Simulation summary

Task: estimate the r²SCAN result for AlK5O4 [Pca21, No. 29].
Answer: total magnetic moment per atom 0.00 Bohr magnetons per atom

Task: estimate the HSE result for ordered MgSe0.2S0.8 [R3m, No. 160].
Answer: total magnetic moment per atom 0.00 Bohr magnetons per atom

Task: estimate the r²SCAN result for Li2Ca6Sc4O11 [R3m] (remark: the magnetic order is undecided).
Answer: total magnetic moment per atom 0.00 Bohr magnetons per atom

Task: estimate the r²SCAN result for Fe14CrTi6Si7 [R-3, No. 148].
Answer: total magnetic moment per atom 0.00 Bohr magnetons per atom

Q: What does r²SCAN give for Rh3Li2As [R-3m, No. 166] (remark: the magnetic order is undecided)?
A: The total magnetic moment per atom is 0.10 Bohr magnetons per atom.

Q: What does r²SCAN give for NaC6 [R3m]?
A: The total magnetic moment per atom is 0.00 Bohr magnetons per atom.

Task: estimate the r²SCAN result for Zr4Hf3Sc8ZnN16 [R-3m, No. 166].
Answer: total magnetic moment per atom 0.00 Bohr magnetons per atom

Task: estimate the r2SCAN+rVV10 result for Cd4SiAs4 [I41/amd, No. 141].
Answer: total magnetic moment per atom 0.00 Bohr magnetons per atom

Task: estimate the r²SCAN result for NbTa4Ti3Gd4Ca3NaO28 [P1, No. 1].
Answer: total magnetic moment per atom 0.00 Bohr magnetons per atom

Q: What does r2SCAN+rVV10 give for PdTl2As4Se6S2 [C2/m, No. 12]?
A: The total magnetic moment per atom is 0.00 Bohr magnetons per atom.

Q: What does HSE give for RuTiYO6 [P2/c, No. 13]?
A: The total magnetic moment per atom is 0.00 Bohr magnetons per atom.

Task: estimate the rev-vdW-DF2 result for BiPb2TlAsF5 [P3m1, No. 156].
Answer: total magnetic moment per atom 0.00 Bohr magnetons per atom

Q: What does r2SCAN+U give for Cu2CdO4 [P42/mmc]?
A: The total magnetic moment per atom is 0.00 Bohr magnetons per atom.

Q: What does HSE give for AlInO3 [R-3, No. 148]?
A: The total magnetic moment per atom is 0.00 Bohr magnetons per atom.

Task: estimate the r²SCAN result for MnTi3B8 [P6/mmm, No. 191].
Answer: total magnetic moment per atom 0.00 Bohr magnetons per atom

Task: estimate the r²SCAN result for CaCu4P2 [Cmmm].
Answer: total magnetic moment per atom 0.00 Bohr magnetons per atom

Task: estimate the r2SCANh result for Mo3Ti4Zn3O20 [P2/c, No. 13].
Answer: total magnetic moment per atom 0.00 Bohr magnetons per atom

Q: What does r²SCAN give for SnNa2S2F2 [R-3m, No. 166]?
A: The total magnetic moment per atom is 0.00 Bohr magnetons per atom.

Q: What does r2SCAN+U give for Ta3TiCu3O11 [C2, No. 5]?
A: The total magnetic moment per atom is 0.00 Bohr magnetons per atom.

Q: What does r²SCAN give for Cu2AsPS2 [P31, No. 144]?
A: The total magnetic moment per atom is 0.00 Bohr magnetons per atom.

Task: estimate the r²SCAN result for PaGe3 [Pm-3m].
Answer: total magnetic moment per atom 0.00 Bohr magnetons per atom

Task: estimate the HSE result for NbHfGaO6 [P21/c, No. 14].
Answer: total magnetic moment per atom 0.00 Bohr magnetons per atom

Task: estimate the HSE result for B4As3P [P-4m2, No. 115].
Answer: total magnetic moment per atom 0.00 Bohr magnetons per atom

Q: What does HSE give for Be2BAsSe2 [Cmc21, No. 36]?
A: The total magnetic moment per atom is 0.00 Bohr magnetons per atom.